Calculations on the LuScPdB3C3Bi (01-18) surface [R3] with r²SCAN yield a surface energy γ of 1.61 J m⁻².
Calculations on WMoI4 [Cmc2_1] with r²SCAN yield a density ρ of 5.72 g/cc, an energy relative to the most stable decomposition products of -5 meV/atom and an atomization energy per atom of 3.48 eV per atom.
Calculations on claudetite (As2O3) [P21/c] with r²SCAN, of the electrons alone, at long wavelengths yield a birefringence of 0.122 and an index of refraction (n) of 1.938. In experiments on As2O3 (P21/c), the size of the birefringence is 0.14 (claudetite, greatest minus least index) and the refractive index is 1.92 (claudetite, at 589 nm, anisotropic crystal).
Calculations on Ca5Si2N6 [C2/m] (temperature: 300) with Boltzmann equation in PET-MAD, on a structure that the potential relaxed and DFT didn't yield a fractional contribution of the wave-like channel to κph at T = 300 K from the BTE using a machine-learning potential (MLP) of 32.06 %, a relative contribution of four-phonon processes to the scattering of heat-carrying modes at 300 K, from the Boltzmann transport equation with a machine-learned potential of 8.0 %, a phonon mean-free-path at a normalised accumulated thermal conductivity of 0.5 at 300 K (Peierls–Boltzmann equation, ML interatomic potential) of 2.6 nm, a lattice contribution to the a-axis thermal conductivity at 300 K (MLFF + BTE) of 2.44 W/(m·K), a MLIP-BTE κl ∥ b at 300 K of 1.48 W/(m·K) and a lattice thermal conductivity κL in the c direction at 300 K from the phonon BTE with a machine learning interatomic potential of 1.98 W/(m·K).
Calculations on CuHgZnAlTe4 [I-4] with HSE yield a computed VBM–CBM gap of 1.52 eV.
Calculations on Cu2Hg3Ga2S2Cl6 [P-1] with HSEsol (remark: without LO-TO splitting) yield a highest phonon wavenumber at q = 0 (without LO–TO splitting) of 418 cm-1.
With r²SCAN, we obtain for TlNi2O4 [Fd-3m] a formation enthalpy of -0.99 eV per atom.
With r²SCAN, we obtain for the La2BiO2 (1 0 2) surface [I4/mmm] a surface energy γ of 0.72 J m⁻².
Calculations on Lu2UO6 [C2/c] with r²SCAN yield a magnetic moment of 0.00 μ_B/atom.
With r²SCAN with independent particles and G0W0's gap, at 589 nm, we obtain for BaWS4 [I41/a] (gap: G0W0, wavelength: 589, thickness: 500) a real part of the refractive index at 589 nm (provided the direct gap exceeds the photon energy) of 2.55 and a Δn at 589 nm (for hν < direct Eg) of 0.027.
With r²SCAN, we obtain for NaAl4Mo3Re4O27 [Pmc2_1] a computed VBM–CBM gap of 0.00 eV.
With r²SCAN, we obtain for Ti4Fe3Co [Im-3m] a largest site-resolved magnetic moment of 1.23 μB, a net magnetization of 0.13 T and an unsigned degree of spin polarisation at EF of 58 %.
Calculations on In3O4 [R-3m] with r²SCAN+rVV10 yield a density ρ of 6.94 g/cc and an atomization energy per atom of 4.46 eV per atom.
Calculations on B5CN4 [Immm] (spin-orbit: if heavy) with isotropic Eliashberg theory in r²SCAN yield a r2SCAN superconducting transition temperature from isotropic Eliashberg theory including any spin-orbit correction of 0.0 K.
Calculations on the (112) surface of Pb2ThZrO6 [P4bm] with r²SCAN yield a surface energy γ of 0.61 J m⁻².
Calculations on BaMgCdAs2 [Cmme] (carriers: both) with HSE06 with spin-orbit coupling where it matters, over all directions yield an electron effective mass m* of 0.34 m0.
Calculations on Cu2HgSiTe4 [Pmn2_1] with HSE yield a computed Eg^dir of 0.97 eV.
Calculations on Ba2V2O5 [P4/mmm] with r²SCAN yield a density ρ of 6.04 g/cc, an energy relative to the most stable decomposition products of 89 meV/atom, an atomization energy per atom of 5.84 eV per atom and an electronic DOS g(EF) of 0.45 per eV per atom.
With r²SCAN+rVV10, we obtain for ScGeS3 [P-31m] a formation enthalpy of -1.23 eV per atom.
Calculations on Ca6ZrO8 [Fm-3m] with r²SCAN yield a K0 of 108 GPa.
Calculations on BaAg2GeS4 [I-42m] with HSE yield a computed VBM–CBM gap of 1.66 eV. As measured, it has a band gap of 2.12 eV (tetragonal).
With r²SCAN, we obtain for NaCl-type ThGe a magnetic moment of 0.00 μ_B/atom.
With vdW-DF-cx, we obtain for BiSn2Te3 [Cmcm] a computed VBM–CBM gap of 0.00 eV.
With AMSET (r²SCAN's bands fitted to HSE06's, with spin-orbit coupling), we obtain for GaPON2 [P2_1] (temperature: 300, bands: hse06, carriers: electrons, doping: 19) an n-type Seebeck coefficient S (10¹⁹ cm⁻³, 300 K, AMSET) of -178 uV/K, an n-type PF_max at 300 K calculated with AMSET of 3.7 μW/(cm K²), an AMSET power factor at 300 K and optimal electron doping along the most favourable axis of 4.0 μW/(cm K²), an AMSET peak σS² along the most favourable axis divided by σS² along the least favourable axis at equal n-type doping and 300 K of 1.2 and a zT_max (n-type, 300 K, assumed κ_lat) of 0.10.